1. LaAs2P (Pm, no. 6): DFT-r2SCAN rms atomic displacement of lanthanum per Cartesian direction at 298 K 0.079 Å, rms atomic displacement of arsenic per Cartesian direction at 298 K 0.097 Å, rms atomic displacement of phosphorus per Cartesian direction at 298 K 0.088 Å
2. SiN2 (Pa-3), electrons: HSE06 with spin–orbit coupling thermopower at room temperature for a doping level of 1e+18 cm⁻³ -628 uV/K, thermopower at room temperature for a doping level of 1e+19 cm⁻³ -430 uV/K, thermopower at room temperature for a doping level of 1e+20 cm⁻³ -238 uV/K, thermopower at room temperature for a doping level of 1e+21 cm⁻³ -88 uV/K
3. Al2GeO5 (Cmcm, no. 63), 600 K: DFT-r2SCAN frequency below which phonons contribute 50% of κL in 100 nm grains 128 1/cm, frequency below which phonons contribute 90% of κL in 100 nm grains 527 1/cm
4. KCd(NO2)3 (R3): DFT-r2SCAN electronic contribution to the dielectric constant 2.72, ionic dielectric constant ε_ion 4.75, index of refraction 1.65, double refraction 0.001, sub-bandgap reflectance 0.060, electronic polarisability 13.0 Å³ per formula unit
5. scandium rhodium iridium silicide (ScRhIrSi2) (I-4m2, no. 119): DFT-r2SCAN free-carrier plasma frequency 4.5 eV, rms electron speed at EF 0.53 ×10⁶ m/s, total DOS at the Fermi level (both spins) 0.43 per eV per atom, total e–ph coupling constant 0.35, transport EPC parameter 0.38, λtr-weighted median phonon energy 18 meV
6. Ca2MgFeC4O12 (P-1, no. 2): r2SCAN+U and HSE06 ωLO,max 1582 1/cm
7. Cd2ZnSe2S (Cmc21): r2SCAN+rVV10 and r2SCAN (remark: signs depend on the cell's orientation) piezoelectric coefficient e15 0.15 C/m², piezoelectric coefficient e24 0.15 C/m², piezoelectric coefficient e31 0.18 C/m², piezoelectric coefficient e32 0.19 C/m², piezoelectric coefficient e33 -0.40 C/m²
8. BiOSe (I4/mmm, no. 139), electrons in the conduction band: r2SCAN with spin–orbit coupling (remark: The undoped crystal's own electrons and holes change the coefficient by 10 μV/K or more up to 10¹⁸ per cm³ at 600 K and up to 10¹⁹ at 900 K, and the second set's often at heavier doping and lower temperature too. Those values hang on the gap, and on giving electrons and holes the same relaxation time. r2SCAN usually makes a gap too narrow. HSE06 gives these bands a gap of 0.86 eV) maximum PF/τ at room temperature 13 ×10¹⁰ W/(m K² s), maximum PF/τ at 600 K 34 ×10¹⁰ W/(m K² s), maximum PF/τ at 900 K 57 ×10¹⁰ W/(m K² s)
9. In2Ga3P3S3 (Pmm2), at 600 K: DFT-r2SCAN a-axis lattice thermal conductivity of a single 100 nm grain 3.9 W/m·K, intragranular κ_lat along the b axis (grain size 100 nm) 1.1 W/m·K, phonon thermal conductivity in the c direction inside one 100 nm grain 1.8 W/m·K
10. bismuth scandium oxide (BiScO3) (R3c, no. 161), 300 K: DFT-r2SCAN cubic force at classical thermal amplitudes (% of harmonic) 16, 4ph percentage of the scattering rate of heat-carrying modes 21, 100 × κC/(κP + κC) 15
11. Sr3ErRhO6 (R-3c), at 300 K: DFT-r2SCAN κph 5.5 W/m·K, lattice thermal conductivity without isotope scattering 5.5 W/m·K, lattice thermal conductivity at a grain size of 100 nm 3.9 W/m·K, phonon thermal diffusivity 2.3 mm²/s, volumetric heat capacity at constant volume 2.44 MJ/(m³ K), heat-capacity-weighted relative anharmonic linewidth (% of phonon frequency) 1.7
12. LaRu2Si2 (I4/mmm): DFT-r2SCAN dω/dP of the highest-frequency phonon 2.6 cm-1/GPa, mode gamma of the highest-energy phonon 0.79, min. Grüneisen γ (modes ≥ 50 cm-1) 0.77, K 119 GPa